Q: What does GFN1-xTB (tight binding) give for In4NP2As [Pm]?
A: The shear modulus (Hill average) is 20.86 GPa, the Young's modulus (Hill average) is 56.27 GPa, the Poisson's ratio (Hill average) is 0.349, the Vickers hardness (empirical estimate) is 3.150 GPa, the longitudinal speed of sound in a polycrystal is 4.148 km/s and the transverse speed of sound in a polycrystal is 1.999 km/s.

Task: estimate the PET-OMat-S (machine-learned potential) result for NpP [Pm-3m].
Answer: shear modulus (Hill average) 12.77 GPa, Young's modulus (Hill average) 36.61 GPa, Poisson's ratio (Hill average) 0.433, longitudinal speed of sound in a polycrystal 3.059 km/s, transverse speed of sound in a polycrystal 1.050 km/s and elastic Debye temperature 132.7 K